trigonal Ga3AlN3As in #156, +1.2% shear, axes [1-100] and [11-20] by HISS+SOC → DOS within ~0.2 eV of EF 0.054 states/eV per atom, total energy per atom referenced to zero strain 0.462 meV/atom, stress in shear 1.008 GPa